Simulation summary

We ran PBEsol on PtVGeSi [Pm] and found that its lattice constant a is 5.714 Å, its lattice constant b is 3.260 Å, its lattice constant c is 6.397 Å, its density is 9.664 g/cm³, its mean distance to the nearest neighbour is 2.466 Å and its β of the conventional cell is 91.04 °. We ran PBE+U on NiSr<sub>2</sub>P<sub>2</sub>O<sub>8</sub> [C2/m] and found that its lattice constant a is 11.66 Å, its lattice constant b is 5.171 Å, its lattice constant c is 6.644 Å and its β of the conventional cell is 106.4 °. We ran r²SCAN on In4Al2As5Sb [Cm] and found that its lattice constant a is 22.19 Å, its lattice constant b is 4.269 Å, its lattice constant c is 7.398 Å, its density is 5.075 g/cm³, its mean distance to the nearest neighbour is 2.562 Å and its β of the conventional cell is 109.5 °. When Ni<sub>7</sub>Ge<sub>2</sub>Si<sub>2</sub> [P3m1] is calculated with PBEsol, the lattice constant a is 3.885 Å, the lattice constant c is 9.789 Å, the density is 7.947 g/cm³ and the mean distance to the nearest neighbour is 2.307 Å.